Computed values

the gas-phase reaction SnCl4(C2H4) → SnCl4 + C2H4 was studied in PBE0-D3(BJ) (remark: a ligand is only loosely held), where its shortest Sn-C distance to the leaving ligand in the reactant equals 3.814 Å, its longest Sn-C distance to the leaving ligand in the reactant equals 3.819 Å, its total Wiberg-Mayer bond order to the leaving ligand equals 0.00, its Bader charge on the leaving ligand in the reactant equals 0.01 e and its electronic dissociation energy to unrelaxed fragments equals 17 kJ/mol.